Computed values

At the r²SCAN+U level, MnCoSiO4 in Pnma shows a volume of 11 Å³/atom.
At the r²SCAN+rVV10 level, Mg15Bi2Te12 in R-3 shows a volume of 33 Å³/atom.
According to HSE06, InGa3Sb4 in Pmn21 has a volume of 30 Å³/atom.
According to r²SCAN+U, Ti3MnSr4O12 in Im-3m has a volume of 12 Å³/atom.
According to HSE06, Mo8IrSc7O32 in C2/m has a volume of 11 Å³/atom.
At the r²SCAN+rVV10 level, magnesium gallium selenide in Pbam shows a volume of 24 Å³/atom.
At the r2SCAN level, PbZr16C8Te7 in P-6m2 shows a volume of 18 Å³/atom.
At the r2SCAN level, VMgRbO4 in Pnma shows a volume of 18 Å³/atom.
At the r²SCAN+U level, TaSn8Ti2GaO16 in C222 shows a volume of 16 Å³/atom.
According to r2SCAN, PbK2Si3O9 in P63/m has a volume of 14 Å³/atom.
According to PBEsol, Rh2Y3 in P4/mbm has a volume of 22 Å³/atom.
According to PBEsol, inverse spinel dimagnesium titanate in Imma has a volume of 11 Å³/atom.
According to r²SCAN+rVV10, Sb9Te in R-3m has a volume of 31 Å³/atom.
According to r2SCAN, Cu3Mg2Ge in P4132 has a volume of 15 Å³/atom.
According to r²SCAN+rVV10, Na2ZrSe2 in P-3m1 has a volume of 26 Å³/atom.
At the r2SCAN level, Zn2Y in Imma shows a volume of 20 Å³/atom.
According to r2SCAN, CuLu in Cmcm has a volume of 20 Å³/atom.
According to r²SCAN+rVV10, Bi4NaS7 in P-3m1 has a volume of 25 Å³/atom.
According to r²SCAN+rVV10, BiLa4Se3 in Pmmm has a volume of 30 Å³/atom.
At the r2SCAN level, CrLu2O6 in C2/c shows a volume of 12 Å³/atom.
At the r2SCAN level, Mg18Ba5Ge13 in P-62m shows a volume of 23 Å³/atom.
At the r2SCAN level, Cu4BiLi2O8 in I4/mmm shows a volume of 13 Å³/atom.
At the r2SCAN level, NiZn2 in Cmm2 shows a volume of 12 Å³/atom.
According to r²SCAN+rVV10, NaLi2Ti4Nb4Ga9 in P4/nmm has a volume of 17 Å³/atom.
According to r2SCAN, Pt2RhCo2 in I4/mmm has a volume of 14 Å³/atom.
According to r2SCAN, Co2Mo3AsN in Fd-3m has a volume of 12 Å³/atom.
According to r²SCAN+rVV10, Mg2SiS2O6F8 in C2/m has a volume of 12 Å³/atom.
According to r2SCAN, AgMg8Cd7Te16 in P1 has a volume of 34 Å³/atom.
According to r2SCAN, Pd5Cu2Ge in Pbam has a volume of 14 Å³/atom.
According to r²SCAN+U, Cu31GdO48 in R3 has a volume of 10 Å³/atom.
According to HSE06, W2Rb3O8 in C2/m has a volume of 20 Å³/atom.
At the r2SCAN level, Ir3Cr in P63/mmc shows a volume of 14 Å³/atom.